Task: estimate the LAK on r2SCAN geometries result for a Zn atom (bonded to 4 O; 3.59 Å from the defect) at interstitial H (charge -1; as a hydroxyl; nearest metals Zn at 2.4 Å, Ga at 2.4 Å, Ga at 2.6 Å, Ga at 2.8 Å and Zn at 3.1 Å) in amorphous indium gallium zinc oxide with an atomic ratio of In:Ga:Zn = 1:3:6 (remark: such values missed their lab check; a learned potential made the glass; metals trap two of the electrons, and in HSE06 such forms are almost never as stable as charge +1).
Answer: quadrupole coupling C_Q of ⁶⁷Zn -18.0 MHz